Calculated properties

When the point defect Fe(Cr) (site 1 of 2) in Cr4BiSe8 (space group R-3m) (1 in every 8 substituted) is calculated with DFT-PBEsol, the a-axis lattice constant is 7.111 Å, the lattice parameter c is 20.52 Å, the mean dopant-site bond length (CN = 6) is 2.476 Å and the atomic volume change ΔΩ/Ω0 is -0.821 %.